First-principles data

Compound, Symmetry, Functional, Result
Zr3Fe8Zn, R3m, r2SCAN, NN Fe–Fe separation 2.46 Å; nearest-neighbour bond length d(Zr–Fe) 2.83 Å; nearest-neighbour bond length d(Fe–Zn) 2.85 Å
CdSnSbAs, "I2₁2₁2₁, orthorhombic", r²SCAN+rVV10, intensity reflection coefficient at 450 nm 38 %; intensity reflection coefficient at 550 nm 36 %; intensity reflection coefficient at 633 nm 39 %; intensity reflection coefficient at 650 nm 39 %
Sc-In-Ga compound Sc₅In₂Ga₂, "Cmce, orthorhombic", r2SCAN, n(Sc 3d) per atom summed over filled states 1.7; Sc 3d-band center vs. E_F (occupied states) -1.44 eV; n(In 5s) per atom summed over filled states 1.3; In 5s-band center vs. E_F (occupied states) -5.64 eV; n(In 5p) per atom summed over filled states 2.5; In 5p-band center vs. E_F (occupied states) -1.84 eV
Hf₂AuB₂ (hafnium gold boride), "Cmmm, orthorhombic", r2SCAN, average QTAIM charge of Hf 1.71 e; average QTAIM charge of Au -1.29 e; average QTAIM charge of B -1.07 e
Ba₂LaYS₄ (barium lanthanum yttrium sulfide), "P2/m, monoclinic", r²SCAN+rVV10, imaginary part of the interband dielectric function at 0.5 eV 6.7; imaginary part of the interband dielectric function at 0.75 eV 2.6; imaginary part of the interband dielectric function at 1 eV 1.4; imaginary part of the interband dielectric function at 1.25 eV 0.76; imaginary part of the interband dielectric function at 1.5 eV 0.57; imaginary part of the interband dielectric function at 2 eV 0.95
C₃H₄ON₂S, "P1̄, triclinic", r²SCAN+rVV10, electron band mass 1.50 m_e
C₁₇H₁₈N₂O, "P2₁, monoclinic", r²SCAN+rVV10, "m*_h,b 5.5 m_e; hole mass 6° off the c-axis 48 m_e"
V-Mo-Ru-Pt compound VMoRuPt, "Pmmm, orthorhombic", r2SCAN, imaginary part of the interband dielectric function at 3 eV 27; imaginary part of the interband dielectric function at 5 eV 8.8
Mg3PdAg, Cmcm, r2SCAN, mean Bader atomic volume of magnesium 7.5 Å³; mean Bader atomic volume of palladium 35.3 Å³; mean Bader atomic volume of silver 31.5 Å³
ZnCrTi(PO4)3, R3c, r²SCAN+U, magnetization M 0.17 Bohr magnetons per atom
Sc-Ir-Ga compound Sc₂Ir₂Ga, "Immm, orthorhombic", r2SCAN, nearest-neighbour bond length d(Ir–Ga) 2.52 Å; nearest-neighbour bond length d(Sc–Ir) 2.76 Å
monoclinic LiYO₂, -, r2SCAN, mean Bader atomic volume of lithium 3.4 Å³; mean Bader atomic volume of yttrium 12.6 Å³; mean Bader atomic volume of oxygen 17.9 Å³
Na₂PbPa₂O₇ (sodium lead protactinium oxide), "Imm2, orthorhombic", r2SCAN, "m_h* along c 0.56 m_e; m*_h,a 4.2 m_e; m*_h,b 25 m_e"
Na₃NbF₇ (sodium niobium fluoride), "Cm, monoclinic", r2SCAN, Nb-site V_zz 16.1 ×10²¹ V/m²; asymmetry parameter of the electric field gradient at Nb 0.41; size of the Nb NMR quadrupolar coupling C_Q 125 MHz; highest-frequency Nb NQR line 20.5 MHz
CaAlF₅ (calcium aluminum fluoride), "Immm, orthorhombic", r²SCAN shifted to the HSE06 gap, "lowest photon energy with direct absorption coefficient α_dir ≥ 1 μm⁻¹ 9.85 eV; calculated absorption onset relative to the band gap 0.39 eV; lowest photon energy with direct absorption coefficient α_dir ≥ 10 μm⁻¹ 10.86 eV; linear absorption coefficient (direct transitions, 589 nm) 0.00 per μm; theoretical maximum power conversion efficiency of a 0.5 μm thick solar cell from direct absorption 0.0 %"
K4Pu3ZrS8, R-3m, r²SCAN+rVV10, on-site magnetic moment m_Pu 4.85 μB; on-site magnetic moment m_Zr 0.20 μB
Mo2FePt, Pmmm, r2SCAN, formation energy -0.05 eV atom⁻¹
Zr-Pt-In compound ZrPt₉In₂, "P4/mmm, tetragonal", r2SCAN, DOS at the Fermi level (SOC included) 0.53 per eV per atom
KNaPt(CN)4·3H2O, Cc, r²SCAN+rVV10, electron band mass 0.40 m_e
(C₆H₈N₄)Cl₂, "C2/m, monoclinic", r²SCAN+rVV10, stiffness matrix element C11 23.9 GPa; stiffness matrix element C12 17.5 GPa; stiffness matrix element C13 16.4 GPa; stiffness matrix element C22 27.0 GPa; stiffness matrix element C23 15.8 GPa; stiffness matrix element C33 16.6 GPa
Sc-Ir-Ag compound Sc₄IrAg₃, "P4/mmm, tetragonal", r2SCAN, imaginary part of the interband dielectric function at 0.5 eV 43; imaginary part of the interband dielectric function at 0.75 eV 18; imaginary part of the interband dielectric function at 1 eV 12; imaginary part of the interband dielectric function at 1.25 eV 8.9; imaginary part of the interband dielectric function at 1.5 eV 8.0; imaginary part of the interband dielectric function at 2 eV 6.7
Fr₂KSbI₆, "Fm3̄m, cubic", HSE06, calculated direct band gap 2.99 eV; calculated fundamental gap including spin–orbit effects 2.76 eV; calculated smallest direct gap including spin–orbit coupling (SOC) 2.76 eV
C₄H₇KO₆, "Cc, monoclinic", r²SCAN+rVV10, stiffness matrix element C11 33.2 GPa; stiffness matrix element C12 18.1 GPa; stiffness matrix element C13 25.2 GPa; stiffness matrix element C22 37.8 GPa; stiffness matrix element C23 16.4 GPa; stiffness matrix element C33 105 GPa
NaCa₂SbO, "P4/mmm, tetragonal", r2SCAN, valence-band hole effective mass within the ab plane 0.52 m_e; m_h* along c 0.14 m_e